{"compound": "tetragonal lanthanum rhodium phosphide (LaRh2P2)", "space_group": "P4/nmm, tetragonal", "method": "r²SCAN", "phosphorus 3p occupation number per atom": 3.5, "centre of gravity of the occupied P 3p states with respect to the Fermi energy [eV]": -4.44}
{"compound": "orthorhombic iron nickel copper germanide (FeNiCuGe2)", "space_group": "Pmma, orthorhombic", "method": "r²SCAN", "copper electric field gradient (V_zz) [×10²¹ V/m²]": 3.90, "quadrupole asymmetry parameter for copper": 0.37, "magnitude of C_Q(Cu) [MHz]": 20.7, "frequency of the uppermost Cu NQR line [MHz]": 10.6}
{"compound": "orthorhombic potassium calcium indium telluride (KCaInTe3)", "space_group": "Cmcm, orthorhombic", "method": "r2SCAN+rVV10", "heat of formation [eV per atom]": -1.2}
{"compound": "Pt3Bi2Se2", "space_group": "I213", "method": "r²SCAN", "platinum 5d occupation number per atom": 8.9, "centre of gravity of the occupied Pt 5d states with respect to the Fermi energy [eV]": -3.29, "bismuth 6s occupation number per atom": 1.9, "centre of gravity of the occupied Bi 6s states with respect to the Fermi energy [eV]": -11.21, "bismuth 6p occupation number per atom": 2.8, "centre of gravity of the occupied Bi 6p states with respect to the Fermi energy [eV]": -3.72}